Simulation summary

compound; space group; functional; B_0 [GPa]; expt.
Zn3BeSe4; R3m; r2SCAN meta-GGA; 68; -
RuOs2B6; Pmmn; r2SCAN meta-GGA; 315; -
Hf2SiSe; P63/mmc; DFT (PBEsol); 124; -
Mn3Si; Fm-3m; r2SCAN meta-GGA; 194; -
AgMnO4; I41/a; r2SCAN meta-GGA; 56; -
Cs2Sn2Te5; C2/c; r²SCAN+rVV10; 11; -
Tl3AsTe3; P213; r²SCAN+rVV10; 22; -
Ta2Fe3Co; P63/mmc; r2SCAN meta-GGA; 192; -
In2Ga3O6N; R3m; r2SCAN meta-GGA; 195; -
AlTi4Si2N8; R3m; DFT (PBEsol); 125; -
SrCaTi2Pd4Sb4; I-4; r2SCAN meta-GGA; 89; -
Hf5Zr3Ti; P-62m; r2SCAN meta-GGA; 104; -
LiAgAl2Te4; Pc; r2SCAN meta-GGA; 37; -
LiMn2Te3; P6322; r2SCAN meta-GGA; 50; -
ordered Ba0.25Ca0.75Se; R-3m; r²SCAN+rVV10; 50; -
Mg2TiB6; P6/mmm; r2SCAN meta-GGA; 178; -
TiAu3; Pmmn; DFT (PBEsol); 178; -
AlB2-type UB2; -; r2SCAN meta-GGA; 205; bulk modulus 216 GPa
As2Se3; R-3m; r²SCAN+rVV10; 40; As2Se3 (amorphous): bulk modulus 14.038 GPa (298 K, isothermal, ultrasonic interferometry)
Gd5Y3O12; I212121; r2SCAN meta-GGA; 144; -
Ca3AlGeTe2; R3m; r²SCAN+rVV10; 47; -
MgPtO3; C2/m; r2SCAN meta-GGA; 156; -
TeSe; C2/m; r²SCAN+rVV10; 48; -
Mg4ZnSe5; R3m; r²SCAN+rVV10; 53; -